Computed values

MACE-MPA-0 (machine-learned potential) run on antifluorite magnesium germanide in Fm-3m, fixed Mg2Si cell finished: lowest optical phonon frequency at Γ (imaginary shown as negative) = 217.1 cm⁻¹
PET-OMat-S (machine-learned potential) run on silver subfluoride (Ag2F) finished: lowest optical phonon frequency at Γ (imaginary shown as negative) = 76.74 cm⁻¹
PBEsol run on NiSi in Pmmn, +1.2% biaxial strain in the (010) plane finished: lowest optical phonon frequency at Γ (imaginary shown as negative) = 179.5 cm⁻¹
PET-OMat-S (machine-learned potential) run on Sc5N3P2 in R-3m finished: lowest optical phonon frequency at Γ (imaginary shown as negative) = 107.9 cm⁻¹
PBE run on tetragonal zirconia, ε_biax = +1.5% in the (110) plane finished: lowest optical phonon frequency at Γ (imaginary shown as negative) = 45.20 cm⁻¹, average ε∞ = 5.453, zero-frequency electronic refractive index (directional average) = 2.335 [experiment: ZrO2 (tetragonal, P42/nmc): refractive index 2.05 (film, visible region, approximate); unstrained ZrO2 (tetragonal, P42/nmc): electronic permittivity 4.9 (orientation average)]
PET-OMat-S (machine-learned potential) run on Sn2Mo3Ge5 (tin molybdenum germanide) in I-4m2 finished: lowest optical phonon frequency at Γ (imaginary shown as negative) = -112.8 cm⁻¹
PBEsol+D3(BJ) run on AuAlAsCl in R3m finished: lowest optical phonon frequency at Γ (imaginary shown as negative) = -41.90 cm⁻¹
PBEsol run on cubic Ag2O in Pn-3m, +3.6% shear strain between [001] and [110] finished: lowest optical phonon frequency at Γ (imaginary shown as negative) = 41.68 cm⁻¹